Computed values

Crystal & Symmetry & Case & Functional & Result \\
\hline
ζ-niobium(V) oxide & - & substitutional vanadium impurity at the Nb site, 12.5% V & HSE06 & a-axis lattice constant 12.64 Å; b-axis length 4.865 Å; c-axis lattice parameter 5.559 Å; mean dopant–neighbour distance over the 6 closest atoms 1.921 Å; volume change per atom -1.524 % \\
CdZn$_{3}$S$_{3}$Se & Pmm2, No. 25 & - & HSE06 & calculated largest E$_{g}$ near the Fermi energy 2.572 eV; calculated energy separation between the highest filled and lowest empty states 2.572 eV \\
KVCl$_{6}$ & F-43m, No. 216 & (110) surface, 10.2 Å film & HSE06 & calculated bandgap 2.0 eV \\
InAlTe$_{3}$ & R3m, No. 160 & - & r²SCAN+rVV10 & a-axis lattice constant 4.129 Å; c-axis lattice parameter 29.53 Å \\
TaPt$_{2}$Ni & Pmmn, No. 59 & (100) surface, 11.0 Å film & r2SCAN & density of states within about 0.2 eV of the Fermi energy 0.474 states/eV per atom \\
Rh$_{5}$Al & P4/mmm, No. 123 & - & MS-PBEl & density of states within about 0.2 eV of the Fermi energy 1.038 states/eV per atom \\
Ta$_{4}$V$_{3}$C$_{7}$ & R-3m, No. 166 & substitutional P impurity at the C site (P$_{\mathrm{C}}$) (site 4 of 4), 4.76% P & HSE12s & density of states within about 0.4 eV of the Fermi energy 0.352 states/eV per atom \\
NaSbS$_{2}$ (sodium antimony disulfide) & - & film with its surfaces parallel to the (001) planes, about 11 Å thick, with Tl for the outermost Na & HSE06 & E$_{vac}$ − E$_{VBM}$ 4.4 eV \\
Zr$_{4}$CoPt & P4/mcc, No. 124 & (101) surface, 8.3 Å film & PBEsol & surface energy γ 2.0 J/m^2 \\
Cu$_{4}$CdHgSn$_{2}$Te$_{8}$ & Amm2, No. 38 & - & SG4 & atomic volume 29 Å^3/atom \\
monoclinic Ca6SeTeS4 & C2 & - & PBEsol & enthalpy of formation -2.1 eV per atom \\
RhSbO$_{4}$ & P2$_{1}$/c, No. 14 & substitutional Ti impurity at the Sb site (TiSb), 12.5% Ti & r2SCAN & a-axis lattice constant 5.563 Å; b-axis length 4.613 Å; c-axis lattice parameter 5.604 Å; mean dopant–neighbour distance over the 6 closest atoms 1.962 Å; volume change per atom -0.950 % \\